At the HSE06 level, interstitial H near the interface of amorphous Y2O3 on amorphous SiO2 (5.6 Å into the amorphous Y2O3 from interface 2, bonded to 1 O + 1 Y at charge +1, bonded to 4 Y at charge -2) (remark: one site in one model; one charge is only metastable; the glass itself may hold the carrier; its depth differs with its charge; this method missed its lab check) shows a -1/-2 trap level above the valence band edge of amorphous Y2O3 of 5.39 eV, a CTL (-1/-2) depth below the a-Y2O3 CBM of -0.24 eV, a -1/-2 trap level above the valence band edge of amorphous SiO2 of 7.06 eV and a CTL (-1/-2) depth below the a-SiO2 CBM of 0.41 eV.